Simulation summary

Li3PS3 (R3m, No. 160) by SevenNet-l3i5 (machine-learned potential) -> atomic volume 18.3 Å³/atom
CoGeTi (P-62m, No. 189), uniaxial strain ∥ [11-20]: -2.4% by DFT-r2SCAN -> atomic volume 13.4 Å³/atom
Y2Sc3In2N7 (R3m) by DFT-PBEsol -> atomic volume 12.4 Å³/atom
CrN3WZr (P3m1, No. 156) by DFT-r2SCAN -> atomic volume 10.2 Å³/atom